DFT results

1. Mn-Pt-Pd-Ni compound MnPtPdNi (P2/m): r2SCAN DOS within ~0.2 eV of E_F 0.588 states/eV per atom, average Fermi velocity 4.898 10⁵ m/s, spin polarisation of the electronic states near the Fermi level -44.23 %, maximum site-projected spin moment 4.031 μB
2. PbGe3C2 (P3m1): MVS DOS within ~0.2 eV of E_F 0.115 states/eV per atom